Simulation summary

compound & case & functional & remark & result \\
\hline
bare InP(110) & reaction HfCl4 → HfCl3* + Cl* (dissociative adsorption), 1.47 nm² cell & ωB97M-V//r2SCAN+rVV10 & not checked against measurements & adsorption energy before reaction (negative if bound) -1.58 eV; overall reaction energy, from the separated reactants to the product -1.16 eV \\
Cl-covered Si(110) & reaction SiH2(g) + Cl* → SiH2Cl* (insertion in a surface bond) at a surface Si atom, 1.25 nm² cell & HSE06-D3(BJ)//r2SCAN+rVV10 & not checked against measurements; a structure isn't fully relaxed; includes the strain of a crowded layer & adsorption energy before reaction (negative if bound) -0.52 eV; overall reaction energy, from the separated reactants to the product -2.72 eV \\
otherwise H-covered Si(001)-2×1 & reaction SiH2Cl2(g) → SiH2Cl* + Cl* (dissociative adsorption) at neighbouring atoms of two dimers in one row (bare Ge and bare Ge), 2.36 nm² cell & HSE06-D3(BJ)//r2SCAN+rVV10 & not checked against measurements & adsorption energy before reaction (negative if bound) -0.59 eV; overall reaction energy, from the separated reactants to the product -2.00 eV \\
amorphous InGaZnO4 with 6.9 OH per nm² & reaction O-ZnEt* + H2O → O-Zn(OH)* + C2H6 (co-reactant's ligand exchange; following O-H* + ZnEt2 → O-ZnEt* + C2H6; the grafted Zn is bonded to two O of the surface), 1.16 nm² cell & r2SCAN+rVV10 & not checked against measurements; one patch of a glass that a learned potential made & adsorption energy before reaction (negative if bound) -1.03 eV; energy of the separated products relative to the separated reactants -0.37 eV; reaction energy from separated reactants to separated products, best site found -0.99 eV; energy of the adsorbed products relative to the separated reactants, before desorption -0.82 eV; energy needed to release the adsorbed product into the gas phase 0.44 eV \\
pristine W(110) surface & etch step NF3(g) → F (on 1 W) + NF2 (on 1 W) (NF3 breaking its N-F bond), surface area of 1.13 nm² per cell & rev-vdW-DF2//r2SCAN+rVV10 & not checked against measurements & adsorption energy before reaction (negative if bound) -0.38 eV; reaction energy ΔEr from the isolated reactants to the product -3.92 eV \\
hydroxylated monoclinic HfO2(-111) with 2.3 terminal and 2.3 bridging OH/nm² & reaction O-H* + Hf(MeCp)2Me(OMe) → O-Hf(MeCp)2(OMe)* + CH4 (first ligand exchange), A = 1.31 nm² per surface cell & rev-vdW-DF2//r2SCAN+rVV10 & not checked against measurements & adsorption energy before reaction (negative if bound) -1.10 eV; reaction energy from separated reactants to separated products, best site found -2.95 eV \\
α-cristobalite SiO2(101) with 4.9 single silanols per nm² & reaction O-Sn(NMe2)3* + OH → O-Sn(NMe2)2(NMeCH2)* + H2O (hydrogen abstraction by a radical; following O-H* + Sn(NMe2)4 → O-Sn(NMe2)3* + HNMe2; the grafted Sn is bonded to one O of the surface), 1.63 nm² cell & rev-vdW-DF2//r2SCAN+rVV10 & not checked against measurements; the surface has already gained unpaired spins & adsorption energy before reaction (negative if bound) -2.17 eV \\
hydroxylated wurtzite ZnO(10-10), with 3.0 terminal OH, 3.0 bridging OH and 3.0 H2O per nm² & reaction O-H* + Hf(NEtMe)4 → O-Hf(NEtMe)3* + HNEtMe (first ligand exchange), A = 1.34 nm² per surface cell & RPBE//r2SCAN+rVV10 & not checked against measurements & adsorption energy before reaction (negative if bound) 1.32 eV; energy of the separated products relative to the separated reactants -0.25 eV; reaction energy from separated reactants to separated products, best site found -0.40 eV; energy of the adsorbed products relative to the separated reactants, before desorption 0.96 eV \\